Q: What does r2SCAN+U give for CaCu3Ni4O12 [Im-3]?
A: The calculated band gap is 0.00 eV.

Task: estimate the DFT-HSE06 result for monoclinic RhP3O9 [Cc].
Answer: calculated band gap 4.11 eV

Task: estimate the DFT-r2SCAN result for hexagonal KSi2O3N [P6_322].
Answer: distance to the next valence band 0.09 eV

Task: estimate the r2SCAN+rVV10 result for monoclinic K3Ce2PaTe6 [C2/m].
Answer: states at Fermi level with spin-orbit coupling 0.71 per eV per atom

Q: What does DFT-r2SCAN give for tetragonal DyPd2Si2 [I4/mmm]?
A: The states at the Fermi level per eV per atom of its element (Dy 5d) is 0.57, the states at the Fermi level per eV per atom of its element (Pd 4d) is 0.31 and the states at the Fermi level per eV per atom of its element (Si 3p) is 0.31.

Task: estimate the DFT-r2SCAN result for monoclinic Sr2CaAmO6 [P2_1/c].
Answer: field gradient Vzz (Sr) -4.91 ×10²¹ V/m², field gradient's asymmetry (Sr) 0.51, quadrupole coupling size (Sr) 36.2 MHz, highest NQR line (Sr) 5.90 MHz, field gradient Vzz (Ca) -0.81 ×10²¹ V/m² and field gradient's asymmetry (Ca) 0.82

Task: estimate the r2SCAN+U result for monoclinic CoInF5 [C2/c].
Answer: net magnetic moment 0.00 μB per atom

Task: estimate the r2SCAN+rVV10 result for C30H20Cu4N2O16 [P-1].
Answer: electrons per atom (filled shells, C 2p) 2.5, band centre from the valence band top (filled shells, C 2p) -5.52 eV, electrons per atom (filled shells, O 2p) 4.7 and band centre from the valence band top (filled shells, O 2p) -4.25 eV

Task: estimate the DFT-r2SCAN result for Ag5Rh2F12 [C2/m].
Answer: bulk over shear modulus 4.89, longitudinal sound speed 3.58 km/s, transverse sound speed 1.44 km/s, mean sound speed 1.63 km/s, Debye temperature 198 K and minimum lattice thermal conductivity 0.60 W/(m K)

Q: What does r2SCAN+rVV10 give for triclinic C16H9BCl4F2N2O [P-1]?
A: The formation energy is -0.32 eV per atom.

Q: What does DFT-r2SCAN give for orthorhombic Cu13Al3 [Amm2]?
A: The interband ε2 (3 eV) is 10 and the interband ε2 (5 eV) is 6.6.

Q: What does DFT-r2SCAN give for hexagonal BaPd6Si4 [P-6m2]?
A: The states at the Fermi level is 0.35 per eV per atom.

Task: estimate the DFT-r2SCAN result for tetragonal MgAg5Ga [P4/mmm].
Answer: unscreened plasma energy of free electrons 7.96 eV, least unscreened plasma energy over polarisations 7.59 eV, lowest plasmon 7.72 eV, plasmonic quality −ε1/ε2 at 633 nm 2.5, sunlight absorbed by an opaque piece 15 % and daylight through a 10 nm film 38 %

Task: estimate the DFT-r2SCAN result for tetragonal Ba2NdCu3O6 [P4/mmm].
Answer: bulk modulus 104 GPa

Q: What does r2SCAN+rVV10 shifted to the HSE06 gap give for triclinic C7H14O2Cl2 [P1]?
A: The refractive index at long wavelengths is 1.59, the electronic permittivity is 2.54, the refractive index at 589 nm is 1.61, the birefringence at long wavelengths is 0.078, the birefringence at 589 nm is 0.083 and the Abbe number is 65.

Task: estimate the DFT-r2SCAN result for Mg2B [R3m].
Answer: absorption of a small sphere in water (400 to 700 nm) 10 μm²/μm³ and absorption of a small sphere in water (700 to 1350 nm) 2.5 μm²/μm³

Q: What does DFT-r2SCAN give for orthorhombic LaPd [Cmcm] (remark: metallic, and in good metals electrons carry most of the heat)?
A: The electronic thermal conductivity by Wiedemann Franz at 300 K is 32 W/(m K), the bulk over shear modulus is 4.01, the longitudinal sound speed is 3.43 km/s, the transverse sound speed is 1.49 km/s, the mean sound speed is 1.68 km/s, the Debye temperature is 170 K and the minimum lattice thermal conductivity is 0.41 W/(m K).

Task: estimate the r2SCAN+rVV10 result for the 237Np Mössbauer spectrum of K3Sc3NpS8 [R-3m].
Answer: isomer shift against NpAl2 (Np) -5 mm/s

Q: What does DFT-r2SCAN give for orthorhombic Pd6Cu5Sn [Cmmm]?
A: The states at the Fermi level per eV per atom of its element (Pd 4d) is 0.16, the states at the Fermi level per eV per atom of its element (Cu 3d) is 0.11, the states at the Fermi level per eV per atom of its element (Sn 5s) is 0.054 and the states at the Fermi level per eV per atom of its element (Sn 5p) is 0.38.

Q: What does DFT-r2SCAN give for tetragonal LaPd5Sn [P4/mmm]?
A: The states at Fermi level with spin-orbit coupling is 0.17 per eV per atom.

Task: estimate the r2SCAN+U result for cubic Na6CoF8 [Fm-3m].
Answer: electron density of states mass 24 m_e, effective density of conduction states at 300 K 2.9e+21 per cm³, distance to the next conduction band of its spin 0.65 eV, distance to the conduction bottom of the other spin 0.53 eV, hole density of states mass 29 m_e and effective density of valence states at 300 K 3.9e+21 per cm³

Q: What does DFT-r2SCAN give for tetragonal CaNiIrP2 [I-4m2]?
A: The states at Fermi level with spin-orbit coupling is 0.57 per eV per atom and the cohesive energy with spin-orbit coupling is 4.81 eV/atom.

Q: What does DFT-r2SCAN give for Ca3IrIn3Ge2 [P-62m]?
A: The electrons per atom (filled shells, Ge 4s) is 1.5, the band centre from the Fermi level (filled shells, Ge 4s) is -8.07 eV, the electrons per atom (filled shells, Ge 4p) is 3.6 and the band centre from the Fermi level (filled shells, Ge 4p) is -1.89 eV.

Task: estimate the DFT-r2SCAN result for monoclinic Ca3Pd7Si4 [C2/m].
Answer: volume 17.1 Å³ per atom